Compound  Case  Theory  Remark  Result
amorphous In-Ga oxide (In:Ga = 2:1)  O atom (bonded to 3 In; 2.48 Å from the defect) at interstitial H (charge -1; as H on metal; nearest metals In at 1.8 Å, In at 1.9 Å, In at 2.9 Å, In at 3.0 Å and Ga at 3.7 Å)  r2SCAN  such values missed their lab check; a learned potential made the glass; usually not the lowest form at this charge  C_Q(¹⁷O) 4.72 MHz; EFG tensor asymmetry 0.83
amorphous ternary oxide containing indium and gallium in a mole ratio of 1 to 1  O atom (bonded to 2 In and 1 Ga; 3.07 Å from the defect) at interstitial H (charge -1; as a hydroxyl; nearest metals Ga at 2.6 Å, In at 2.6 Å, In at 2.6 Å, Ga at 3.1 Å and In at 3.2 Å)  HSE06 on r2SCAN geometries  such values missed their lab check; a learned potential made the glass; it may ionize in a larger cell; metals trap two of the electrons, and in HSE06 such forms are almost never as stable as charge +1; includes a lasting rearrangement of the glass  C_Q(¹⁷O) 5.66 MHz
amorphous ternary oxide containing gallium and zinc in a mole ratio of 1 to 1  O atom (bonded to 4 Zn; 3.11 Å from the defect) at an O vacancy with one H 2.8 Å away (charge -1; as H on metal; the missing O was bonded to 2 Ga and 1 Zn; the metals nearest to the vacant site are Ga at 1.5 Å, Zn at 1.9 Å, Ga at 2.1 Å, Zn at 3.3 Å and Ga at 3.4 Å)  HSE06 on r2SCAN geometries  such values missed their lab check; a learned potential made the glass; metals trap two of the electrons  C_Q(¹⁷O) -2.05 MHz
amorphous In-Zn oxide (In:Zn = 1:2)  O atom (bonded to 2 In and 2 Zn; 2.60 Å from the defect) at an O vacancy with two H 4.1 and 4.2 Å away (charge 0; as two H on metals; the missing O was bonded to 4 In; the metals nearest to the vacant site are In at 2.3 Å, In at 2.6 Å, In at 2.6 Å, In at 2.8 Å and Zn at 3.0 Å)  r2SCAN  such values missed their lab check; a learned potential made the glass; the sign means little, as η is near 1  C_Q(¹⁷O) -2.62 MHz; EFG tensor asymmetry 0.97
amorphous ternary oxide containing indium and zinc in a mole ratio of 2 to 1  O atom (bonded to 4 In; 3.84 Å from the defect) at interstitial H (charge -1; as a hydroxyl; nearest metals In at 2.4 Å, In at 2.7 Å, In at 2.7 Å, In at 3.3 Å and In at 3.4 Å)  HSE06 on r2SCAN geometries  such values missed their lab check; a learned potential made the glass; it may ionize in a larger cell; metals trap two of the electrons, and in HSE06 such forms are almost never as stable as charge +1  C_Q(¹⁷O) -0.53 MHz
amorphous In-Ga oxide (In:Ga = 1:5)  O atom (bonded to 3 Ga; 3.08 Å from the defect) at an O vacancy with two H 4.2 and 7.2 Å away (charge +2; as one H on metal and a hydroxyl; the missing O was bonded to 3 Ga; the metals nearest to the vacant site are Ga at 1.9 Å, Ga at 2.2 Å, Ga at 2.3 Å, Ga at 3.0 Å and Ga at 3.0 Å)  r2SCAN  such values missed their lab check; a learned potential made the glass  C_Q(¹⁷O) 6.35 MHz; EFG tensor asymmetry 0.06
amorphous ternary oxide containing gallium and zinc in a mole ratio of 5 to 1  O atom (bonded to 2 Ga and 1 Zn; 3.08 Å from the defect) at an O vacancy holding one H (charge +1; as H on metal; the missing O was bonded to 3 Ga; nearest metals Ga at 1.7 Å, Ga at 2.3 Å, Ga at 2.5 Å, Ga at 2.9 Å and Ga at 3.3 Å)  LAK on r2SCAN geometries  such values missed their lab check; a learned potential made the glass  C_Q(¹⁷O) 5.82 MHz
amorphous In-Ga-Zn-O (In:Ga:Zn = 2:1:1)  O atom (bonded to 2 In and 2 Ga; 3.64 Å from the defect) at an O vacancy holding one H (charge -1; as H on metal; the missing O was bonded to 2 In and 1 Ga; nearest metals In at 2.0 Å, In at 2.1 Å, Ga at 2.1 Å, Zn at 2.7 Å and Zn at 3.2 Å)  LAK on r2SCAN geometries  such values missed their lab check; a learned potential made the glass; it may ionize in a larger cell; metals trap two of the electrons, and in HSE06 such forms are almost never as stable as charge +1  C_Q(¹⁷O) -2.71 MHz
amorphous ternary oxide containing gallium and zinc in a mole ratio of 2 to 1  O atom (bonded to 3 Ga; 3.31 Å from the defect) at an O vacancy (charge +2; the missing O was bonded to 2 Ga and 1 Zn; nearest metals Ga at 2.1 Å, Zn at 2.1 Å, Ga at 2.5 Å, Zn at 2.8 Å and Ga at 3.1 Å)  r2SCAN  such values missed their lab check; a learned potential made the glass; includes a lasting rearrangement of the glass  C_Q(¹⁷O) 4.63 MHz; EFG tensor asymmetry 0.30
amorphous In-Ga-Zn-O (In:Ga:Zn = 3:2:1)  O atom (bonded to 3 In; 2.89 Å from the defect) at an O vacancy with two H 2.1 and 4.1 Å away (charge +2; as one H on metal and a hydroxyl; the missing O was bonded to 1 In and 2 Ga; the metals nearest to the vacant site are Ga at 2.4 Å, In at 2.5 Å, Ga at 2.6 Å, In at 3.2 Å and In at 3.3 Å)  r2SCAN  such values missed their lab check; a learned potential made the glass  C_Q(¹⁷O) 4.65 MHz; EFG tensor asymmetry 0.60
amorphous In-Ga oxide (In:Ga = 1:2)  O atom (bonded to 1 In and 2 Ga; 2.87 Å from the defect) at an O vacancy (charge 0; the missing O was bonded to 3 Ga; nearest metals Ga at 1.5 Å, Ga at 1.5 Å, Ga at 2.4 Å, Ga at 3.0 Å and Ga at 3.0 Å)  HSE06 on r2SCAN geometries  such values missed their lab check; a learned potential made the glass  C_Q(¹⁷O) 5.25 MHz
non-crystalline Ga2O3  O atom (bonded to 4 Ga; 3.48 Å from the defect) at interstitial H (charge -1; as H on metal; nearest metals Ga at 1.6 Å, Ga at 2.8 Å, Ga at 2.9 Å, Ga at 3.0 Å and Ga at 3.2 Å)  LAK on r2SCAN geometries  such values missed their lab check; a learned potential made the glass; usually not the lowest form at this charge; the sign means little, as η is near 1  C_Q(¹⁷O) 2.42 MHz